Formula & Space group & Functional & non-dissociative CO$_{2}$ adsorption energy with the RPBE functional [eV] \\
\hline
ThGa$_{2}$(112) surface & I4$_{1}$/amd & RPBE & -1.26 \\